First-principles data

tetragonal HfO<sub>2</sub> (P4<sub>2</sub>/nmc, No. 137) by r2SCAN+rVV10 => formation energy -3.82 eV/atom; vs lab value: HfO2 (phase not stated): formation enthalpy = -3.92 eV/atom (298 K)
hexagonal CaNi<sub>2</sub>Al (P6<sub>3</sub>/mmc, No. 194) by r2SCAN meta-GGA => net magnetization 0.00 Bohr magnetons per atom